Calculated properties

compound, case, theory, remark, ¹⁷O C_Q [MHz]
a-InGaZnO4 model prepared by cooling at 270 K/ps, "O atom (bonded to 2 In and 1 Ga at 1.92 to 2.19 Å), defect-free, quenched sample 1", LAK on r2SCAN geometries, such values missed their lab check; a learned potential made the glass, 2.37